Calculated properties

Calculations on Re3 Sn1 (Pm-3n) with r2SCAN-L yield a density of states within about 0.2 eV of the Fermi energy of 1.062 states/eV per atom. Calculations on As1 La1 O1 Ru1 (P4/nmm) with PBEsol+U+SOC yield a density of states within about 0.2 eV of the Fermi energy of 0.269 states/eV per atom. With WC, we obtain for Au8 Hf1 Zr1 (P4/m) (remark: doubtful) a density of states within about 0.2 eV of the Fermi energy of 0.348 states/eV per atom. With SCAN, we obtain for Mo1 Nb2 V1 (F-43m) a density of states within about 0.2 eV of the Fermi energy of 1.176 states/eV per atom and a mean magnitude of the group velocity on the Fermi surface of 4.955 10⁵ m/s.